Formula  Symmetry  Theory  Result
Y2Pd4ZnAl3  P-4m2  DFT (r2SCAN)  electrons per atom (filled shells, Al 3p) 2.3; band centre from the Fermi level (filled shells, Al 3p) -2.87 eV
BaV2Cl6  P-31m  r2SCAN+U+rVV10  electrons per atom (filled shells, Ba 5p) 6.0; band centre from the valence band top (filled shells, Ba 5p) -12.89 eV; electrons per atom (filled shells, V 3d) 3.6; band centre from the valence band top (filled shells, V 3d) -0.96 eV; electrons per atom (filled shells, Cl 3p) 5.6; band centre from the valence band top (filled shells, Cl 3p) -3.77 eV
Sc6AsP2Se3  C2/m  DFT (r2SCAN)  electrons per atom (filled shells, Sc 3d) 1.9; band centre from the Fermi level (filled shells, Sc 3d) -3.29 eV; electrons per atom (filled shells, As 4s) 1.6; band centre from the Fermi level (filled shells, As 4s) -11.64 eV; electrons per atom (filled shells, As 4p) 4.1; band centre from the Fermi level (filled shells, As 4p) -3.43 eV
Ca3Zr3WN8  R-3m  DFT (r2SCAN)  electrons per atom (filled shells, Zr 4d) 2.0; band centre from the valence band top (filled shells, Zr 4d) -3.02 eV; electrons per atom (filled shells, W 5d) 3.4; band centre from the valence band top (filled shells, W 5d) -4.07 eV; electrons per atom (filled shells, N 2p) 4.3; band centre from the valence band top (filled shells, N 2p) -2.37 eV
CaY2Rh3  P4/mmm  DFT (r2SCAN)  electrons per atom (filled shells, Y 4d) 2.0; band centre from the Fermi level (filled shells, Y 4d) -2.36 eV; electrons per atom (filled shells, Rh 4d) 8.6; band centre from the Fermi level (filled shells, Rh 4d) -2.09 eV
MgMnGa4Se8  C2  r2SCAN+rVV10  electrons per atom (filled shells, Mn 3d) 5.3; band centre from the valence band top (filled shells, Mn 3d) -2.53 eV; electrons per atom (filled shells, Ga 4s) 1.0; band centre from the valence band top (filled shells, Ga 4s) -7.08 eV; electrons per atom (filled shells, Ga 4p) 1.7; electrons per atom (filled shells, Se 4p) 4.6
NiZn2  Cmcm  DFT (r2SCAN)  electrons per atom (filled shells, Ni 3d) 9.1; band centre from the Fermi level (filled shells, Ni 3d) -1.86 eV; electrons per atom (filled shells, Zn 3d) 10; band centre from the Fermi level (filled shells, Zn 3d) -7.80 eV
CsKPdF6  P3m1  DFT (r2SCAN)  electrons per atom (filled shells, Cs 5p) 5.9; band centre from the valence band top (filled shells, Cs 5p) -4.54 eV; electrons per atom (filled shells, K 3p) 6.0; band centre from the valence band top (filled shells, K 3p) -10.60 eV; electrons per atom (filled shells, Pd 4d) 7.5; band centre from the valence band top (filled shells, Pd 4d) -3.15 eV